## orthorhombic Ir$_2$Ta (Cmmm, No. 65), [100] axis strained uniaxially by -4.5%
r²SCAN results
near-Fermi-level density of states (DOS, window half-width ≈ 0.2 eV): 0.445 states/eV per atom
E$_{strain}$: 32.94 meV/atom
uniaxial normal stress (compression negative): -14.70 GPa

## monoclinic HfS$_4$Sb (C2/m, No. 12)
HSE06+D3(BJ) results
near-Fermi-level density of states (DOS, window half-width ≈ 0.2 eV): 0.224 states/eV per atom

## tetragonal Cr$_2$FeGaN (P4/mmm, No. 123)
r²SCAN results
near-Fermi-level density of states (DOS, window half-width ≈ 0.2 eV): 0.691 states/eV per atom
near-E$_F$ spin polarization: 14.31 %
largest atomic spin magnetic moment: 2.398 μB

## rhombohedral BiCZr$_6$ (R$\bar{3}$, No. 148), lattice fixed to that of Zr$_6$CSb
GGA-PBEsol results
elastic modulus C$_{33}$: 198.4 GPa
elastic modulus C$_{44}$: 49.75 GPa
Poisson's ratio (Voigt–Reuss–Hill average): 0.304
longitudinal sound speed in the polycrystalline material: 4.873 km/s
aggregate shear-wave velocity V$_S$: 2.587 km/s
elastic-constant Debye temperature T$_D$: 315.8 K

## trigonal CCrMo (P3m1, No. 156)
PET-OMat-S (machine-learned potential) results
lowest zone-centre optic mode frequency (negative when imaginary): 64.66 cm-1

## orthorhombic Ga$_3$Ti$_2$Zn (Cmmm, No. 65)
OFR2 results
remark: doubtful: it includes the strain energy of another functional's geometry
enthalpy of formation: -0.45 eV atom⁻¹

## YAl2Ga6 (P6/mmm)
GGA-PBEsol results
enthalpy of formation: -0.14 eV atom⁻¹

## orthorhombic ClNO (Pnma, No. 62), at 1 GPa
HSE06+D3 results
largest O–ligand distance in the first coordination shell: 1.113 Å
dilatation ΔV/V: -7.693 %

## TaVN2 (P-3m1)
r²SCAN results
average volume per atom: 9.8 Å^3/atom

## Zr3TiC2Ga2 (P3m1), on the lattice of Zr3TiC2Sn2
r²SCAN results
bulk modulus K: 100 GPa

## ilmenite CdO$_3$Sn (R$\bar{3}$, No. 148), [11$\bar{2}$0] axis strained uniaxially by +1%
PET-OMAD-S+D3(BJ) (machine-learned potential) results
average volume per atom: 12.8 Å^3/atom

## hexagonal Ba$_3$BiNa$_3$Sb$_2$ (P$\bar{6}$2m, No. 189), at 3 GPa
HSE results
calculated VBM–CBM gap: 1.22 eV